First-principles data

## Sr2Pt3ZnGe4 in C222, Si substituting for Ge (site 3 of 3), 1 in 12
optB88-vdW results
remark: doubtful: it includes the strain energy of another functional's geometry
substitutional energy: -0.24 eV

## rutile vanadium(IV) oxide, Ti dopant on a vanadium site, 1 of 8 replaced
DFT-PBEsol results
substitutional energy: -1.84 eV

## NbW3Se7Te in P3m1, P substituting for Se (site 4 of 7), 1 in 21
PET-OMat-S (machine-learned potential) results
remark: doubtful: it includes the strain energy of another functional's geometry
substitutional energy: 1.25 eV

## tetragonal HfRhPtZn in I4̄m2, Ni dopant on a Pt site, 1 of 8 replaced
r²SCAN+rVV10 results
substitutional energy: 1.37 eV